Calculated properties

compound	theory	remark	result
I4_1/a BaWO4(101) with a Cmc2_1 Mg2PN3(100) overlayer	r2SCAN+rVV10	-	work of separation 0.99 J/m²; shortest distance across 2.07 Å; interface dipole 1.58 eV
P4/nmm WO3(001) with a R-3m Bi2Te2Se(0001) overlayer	r2SCAN+rVV10	-	work of separation 0.21 J/m²; shortest distance across 3.07 Å; interface dipole -1.15 eV
Al(111) on top of BeAl2O4(101)	r2SCAN+rVV10	this method failed a lab check: a work of adhesion's change between two substrates	work of separation 1.19 J/m²; work of adhesion (at most twice the metal's surface energy) 1.19 J/m²; contact angle 81 degrees
CuPd(110) on top of Ta2O5(100)	r2SCAN+rVV10	this method failed a lab check: a work of adhesion's change between two substrates	work of separation 1.07 J/m²; work of adhesion (at most twice the metal's surface energy) 1.07 J/m²; contact angle 117 degrees
Pd(111) on top of W-terminated W2B(001)	r2SCAN+rVV10	this method failed its lab check	work of separation 5.67 J/m²; work of adhesion (at most twice the metal's surface energy) 3.78 J/m²; contact angle 0 degrees
W(110) on top of LiNbO3(11−20)	r2SCAN+rVV10	this method failed a lab check: a work of adhesion's change between two substrates	work of separation 2.08 J/m²; work of adhesion (at most twice the metal's surface energy) 2.08 J/m²; contact angle 118 degrees
P6/mmm CoSn(10-10) on P-4m2 AlInP2(001) [zincblende (100)]	r2SCAN+rVV10	this method failed a lab check: work of separation	work of separation 1.75 J/m²
Pnma MoO3(100) with an I-42m Cu2HgSiTe4(001) overlayer	r2SCAN+rVV10	-	work of separation 0.40 J/m²; shortest distance across 1.90 Å; interface dipole -2.03 eV
P-6m2 NbN(10-11) with a Pnma PtGe(001) overlayer	r2SCAN+rVV10	-	work of separation 3.23 J/m²; shortest distance across 2.12 Å; contact potential 1.09 eV
Im-3m Cr(100) with a P4/nmm ZrS(001) overlayer	r2SCAN+rVV10	-	work of separation 1.67 J/m²; shortest distance across 2.30 Å; contact potential -0.42 eV
Be(0001) on top of CoSi2(111)	r2SCAN+rVV10	-	work of separation 2.81 J/m²; work of adhesion (at most twice the metal's surface energy) 2.81 J/m²; contact angle 66 degrees; spacing 1.85 Å
Cmcm Sr3Sn2O7(100) on P4/nmm PrOBr(001)	r2SCAN+rVV10	-	work of separation 0.39 J/m²; shortest distance across 3.16 Å; interface dipole -0.12 eV
I-42d CuInS2(110) on Pm-3m LaAlO3(110)	r2SCAN+rVV10	-	work of separation 1.28 J/m²; shortest distance across 2.26 Å; interface dipole 0.75 eV
Pt(111) on S-ended Ti2SC(0001) (211 MAX structure)	r2SCAN+rVV10	this method failed its lab check	work of separation 1.90 J/m²; work of adhesion (at most twice the metal's surface energy) 1.90 J/m²; contact angle 95 degrees
Li(110) on top of AlN(10−10)	r2SCAN+rVV10	this method failed its lab check	work of separation 1.56 J/m²; work of adhesion (at most twice the metal's surface energy) 1.10 J/m²; contact angle 0 degrees
F-43m BN(110) with a Fm-3m GeTe(110) overlayer	r2SCAN+rVV10	-	work of separation 0.30 J/m²; shortest distance across 3.35 Å; interface dipole 0.04 eV
Cmcm FeAl6(001) with a P-6m2 TaN(10-10) overlayer	r2SCAN+rVV10	-	work of separation 1.99 J/m²; shortest distance across 1.81 Å; contact potential 0.95 eV
Pbca HfO2(011) with a Pbcm CaNb2O4(010) overlayer	r2SCAN+rVV10	-	work of separation 2.03 J/m²; shortest distance across 2.16 Å; interface dipole -1.14 eV
P4_2/mnm TiO2(101) with a P6/mmm SrPd5(10-10) overlayer	r2SCAN+rVV10	this method failed a lab check: work of separation	work of separation 1.58 J/m²
Cr(110) on top of CaF2(111)	r2SCAN+rVV10	this method failed a lab check: a work of adhesion's change between two substrates	work of separation 0.58 J/m²; work of adhesion (at most twice the metal's surface energy) 0.58 J/m²; contact angle 145 degrees
I4/mmm TiGa3(101) with a Pm-3n V3Sb(110) overlayer	r2SCAN+rVV10	-	work of separation 4.66 J/m²; shortest distance across 2.45 Å; contact potential -0.71 eV
Mo(110) on top of polar orthorhombic hafnia-type HfO2(110)	r2SCAN+rVV10	this method failed a lab check: a work of adhesion's change between two substrates	work of separation 1.98 J/m²; work of adhesion (at most twice the metal's surface energy) 1.98 J/m²; contact angle 114 degrees
P6/mmm ThNi2(0001) with a Pbcn Mo2C(101) overlayer	r2SCAN+rVV10	-	work of separation 4.41 J/m²; shortest distance across 1.89 Å; contact potential -0.46 eV
F-43m GaN(110) with an Ia-3 Dy2O3(110) overlayer	r2SCAN+rVV10	-	work of separation 1.68 J/m²; shortest distance across 1.88 Å; interface dipole -2.26 eV